Simulation summary

| Compound | System | Functional | Remark | Result |
|---|---|---|---|---|
| tetragonal (P42/nmc) ZrO2 with Ge on 6.25% of the cation sites | clamped to the polar phase's (111) plane at -1% biaxial strain, in its own lowest orientation, one quasi-random Zr30Ge2O64 cell | r2SCAN+rVV10 | - | average transverse effective charge Z*_T of Ge 3.94 e; average transverse effective charge Z*_T of Zr 5.41 e; average transverse effective charge Z*_T of O -2.66 e |
| Ge-doped polar orthorhombic Hf₀.₅Zr₀.₅O₂ (Pca2₁) with Ge on 6.25% of cation sites | (111) epitaxial film, +1% biaxial strain, alloy modeled by one Hf₁₅Zr₁₅Ge₂O₆₄ SQS | r2SCAN+rVV10 | - | average transverse effective charge Z*_T of Ge 4.43 e; average transverse effective charge Z*_T of Hf 5.24 e; average transverse effective charge Z*_T of Zr 5.31 e; average transverse effective charge Z*_T of O -2.61 e |
| germanium-doped tetragonal-phase ZrO₂ (P42/nmc), doping level 9.38% of cation sites | σ = 0, single SQS configuration, Zr₂₉Ge₃O₆₄ | r2SCAN+rVV10 | the cell is held, and may deform if free | average transverse effective charge Z*_T of Ge 3.95 e; average transverse effective charge Z*_T of Zr 5.41 e; average transverse effective charge Z*_T of O -2.64 e |